First-principles data

bare monoclinic WO3(001), etch step CHF3(g) → CHF2 (on 1 O) + F (on 1 W) (CHF3 breaking its C-F bond), 1.08 nm² cell; rev-vdW-DF2//r2SCAN+rVV10 (remark: not checked against measurements); pre-reaction adsorption energy, negative for a bound state: -0.38 eV; energy of reaction, separated reactants to product: -0.34 eV; net energy change ΔE from infinitely separated reactants to the lowest-energy product structure found for the same dissociation (whether or not bonded as in the equation): -0.46 eV
TaC (space group Fm-3m), vanadium atom occupying a Ta lattice site; optB86b-vdW on r2SCAN geometries; atomic magnetic moment of vanadium: 0 μ_B
monoclinic ZrO2 (space group P21/c), Ge_{Zr}-Sc_{Zr}, charge 0, spin 1/2, about C1 symmetry, nucleus: O with 3 Zr at 2.11 to 2.17 Å and 1 O at 2.16 Å, 2.16 Å from the atom with the most spin; r2SCAN on HSE06 geometries (remark: a lower, rearranged state exists); ¹⁷O CQ: -5.79 MHz; atomic spin population (Voronoi partitioning): 0.422 electrons
MgZnO2 (space group Pmc21), point defect Na_{Zn}, atomically ordered alloy, each species in equilibrium with its pure elemental phase; rev-vdW-DF2 with HSE06 band edges (remark: not checked against measurements); midgap formation energy: 1.61 eV; lowest-formation-energy charge state at midgap: -1 e
Ni3Al (space group Pm-3m), L12 structure, in tension along [111], other stresses relaxed; PBEsol; net magnetic moment M per 4-atom cell at tensile strain ε = 0%: 0.72 μ_B; net magnetic moment M per 4-atom cell at tensile strain ε = 1%: 0.73 μ_B; net magnetic moment M per 4-atom cell at tensile strain ε = 2.5%: 0.72 μ_B; net magnetic moment M per 4-atom cell at tensile strain ε = 5%: 0.71 μ_B; net magnetic moment M per 4-atom cell at tensile strain ε = 7.5%: 0.68 μ_B; net magnetic moment M per 4-atom cell at tensile strain ε = 10%: 0.64 μ_B
m-HfO2, In_{Hf}-Sc_{Hf}, charge -1, spin 1/2, about C1 symmetry, nucleus: In with 7 O at 2.10 to 2.40 Å, part of the defect, 2.4 Å from the atom with the most spin; r2SCAN on HSE06 geometries (remark: a lower, rearranged state exists; the isotropic part lacks core polarization); ¹¹⁵In isotropic hyperfine constant: -145 MHz; anisotropic ¹¹⁵In hyperfine interaction constant b (A∥ = a + 2b): 3.48 MHz
wurtzite AlN (space group P63mc), Ga_{Al}-V_{Al}, net spin moment: 2 μB for charge -1, 1 μB for charge -2; HSE06 (remark: the carrier changes its orbital on the way; such barriers missed their lab check, and real ones can be far lower); Marcus-theory energy barrier to electron capture, initial charge -1: 2.35 eV; Marcus hole-capture barrier, q = -2: 1.02 eV
vacant O site in amorphous SnO2, site mean; HISS + transition-state theory with r2SCAN prefactors (remark: a learned potential made the glass; not checked against measurements; leaves out hops that are too fast for the theory, which lowers the mean); log10(k/s⁻¹) for the lowest-barrier vacancy jump at 100 °C, q = +2: 1.2; log10(k/s⁻¹) for the lowest-barrier vacancy jump at 250 °C, q = +2: 4.6; log10(k/s⁻¹) for the lowest-barrier vacancy jump at 400 °C, q = +2: 6.5
hydroxylated α-Al2O3(1-102), with 4.1 terminal OH and 4.1 bridging OH per nm², after replacing 5.8 OH per nm² by F, removal of one surface atom as AlF3(g), surface area of 1.22 nm² per cell; rev-vdW-DF2//r2SCAN+rVV10 (remark: not checked against measurements; a rebuilt layer, which a real surface needn't reach; an upper bound; the starting surface has a lower form); ΔE_removal at the most favorable site found, with any ligands drawn from the surface: 4.79 eV
surface reaction NH2* → NH* + H* over η2-CuAl(001) (Al/Cu termination, b < c < a setting); harmonic transition-state theory on RPBE//rev-vdW-DF2; lg(k_fwd/s⁻¹) at 200 °C: -1.7; lg(k_fwd/s⁻¹) at 300 °C: 1.0; lg(k_fwd/s⁻¹) at 400 °C: 2.8; log10 of the reverse reaction rate per site in s⁻¹ at unit coverages and 300 °C: 5.8
Nb4N3 (space group I4/mmm), Ir on Nb's site, the lowest of the inequivalent sites; RPBE on r2SCAN geometries (remark: not checked against measurements); dissolution energy of Ir with elemental bulk Ir and Nb as reference states: 3.07 eV
transition state of the gas-phase protolysis Ni(acac)2 + HCOOH → Ni(HCOO)(acac) + Hacac, triplet path; Hacac: acetylacetone (enol), acac: acetylacetonate; ωB97X-V; breaking Ni–O bond length: 2.05 Å; bond order (Mayer) of the Ni–O bond undergoing cleavage: 0.54; breaking H–O bond length: 1.49 Å; bond order (Mayer) of the H–O bond undergoing cleavage: 0.21; length of the forming Ni–O bond: 2.07 Å; Mayer bond order (MBO) of the Ni–O bond being formed: 0.59
cubic Y2O3 (space group Ia-3), Cl migration by the interstitial mechanism, path: the lowest for long-range travel, charge +1; r2SCAN (remark: a rival form or path lies close; not checked against measurements); migration energy Em at ΔV/V0 = -1.5% (hydrostatic): 1.520 eV; migration energy Em at ΔV/V0 = +1.5% (hydrostatic): 1.569 eV; migration energy at -2% biaxial strain in the (001) plane for the most favorable orientation: 1.545 eV; migration energy at +2% biaxial strain in the (001) plane for the most favorable orientation: 1.594 eV; migration energy at -1% strain under uniaxial stress along [110], most favorable orientation: 1.518 eV; migration energy at +1% strain under uniaxial stress along [110], most favorable orientation: 1.546 eV
α-cristobalite SiO2(101) with 4.9 single silanols per nm², band of the Si-O stretch of OH bonded to Si (one mode per cell) at the reacting site after the step Zr-O-H* + Hf(NMe2)4 → Zr-O-Hf(NMe2)3* + HNMe2 (earlier: ZrCl4 binds at O-H and loses Cl as HCl, then H2O replaces the grafted group's Cl with OH, releasing HCl (three times)), 1.6 nm² cell; r2SCAN+rVV10 (remark: the product may have lower forms); mean length of the bonds involved in the stretch: 1.604 Å; longitudinal interatomic force constant (Cartesian IFC) of the bond: 29.2 eV/Å²; assigned motion's contribution to the vibrational band: 59 %
a-In–Ga–Zn–O with cation ratio In:Ga:Zn = 2:1:2, O atom (neighbours Ga at 1.82 Å (which has 4 O), Zn at 2.01 Å (4 O), In at 2.28 Å (5 O), In at 2.46 Å (6 O); 3.28 Å from the defect) at an O vacancy (charge +2; the missing O was bonded to 3 In; nearest metals In at 2.3 Å, In at 2.4 Å, In at 2.5 Å, Zn at 3.2 Å and In at 3.4 Å), 1 eV smearing, energy calibration from the experimental ZnO peak position; r2SCAN with a full core hole (remark: such values missed their lab check; a learned potential made the glass; includes a lasting rearrangement of the glass); leading-edge position of the O K-edge XAS at σ_abs = 0.25 Mb: 532.04 eV; centre of gravity of the oxygen K-edge X-ray absorption spectrum over 528–548 eV: 538.30 eV; 1st peak energy in O K-XANES (of 2 peaks): 534.6 eV; absorption peak position E_peak at the O K edge (peak 2 of 2): 538.7 eV
atomic Si adsorbed on Si-terminated Mo3Si(110) precovered with 5.9 O per nm², in-plane cell area 1.35 nm²; optB88-vdW//rev-vdW-DF2 (remark: the same calculation in rev-vdW-DF2 missed its lab check on clean surfaces); formation energy referenced to gas-phase SiH4 and H2: -0.16 eV; adsorption energy penalty vs. the clean surface (positive = weaker binding): 0.22 eV